Compound	Functional	Remark	Result
amorphous Zr69Hf25La6 oxynitride with 21% N	r2SCAN with HSE06's shift	a learned potential made the glass	computed Tauc optical gap 3.642 eV; index of refraction at 633 nm 2.319
Ti–Zr–Ta–O glass (16.3 at.% Ti, 11.4 at.% Zr, 4.9 at.% Ta and 67.5 at.% O)	r2SCAN+rVV10	a learned potential made the glass	harmonic specific heat at 100 K 0.181 kJ/(kg K); harmonic specific heat at 150 K 0.289 kJ/(kg K); harmonic specific heat at 200 K 0.374 kJ/(kg K); harmonic specific heat at 250 K 0.438 kJ/(kg K); harmonic specific heat at 300 K 0.485 kJ/(kg K); harmonic specific heat at 400 K 0.546 kJ/(kg K)
amorphous Si64H27N9 at 2.388 g/cm³	r2SCAN+rVV10	a learned potential made the glass	pressure P 6.1 GPa
Hf–Si–Ti–O glass (22.3 at.% Hf, 9 at.% Si, 2 at.% Ti and 66.7 at.% O)	r2SCAN+rVV10	a learned potential made the glass	harmonic specific heat at 500 K 0.398 kJ/(kg K); harmonic specific heat at 600 K 0.415 kJ/(kg K)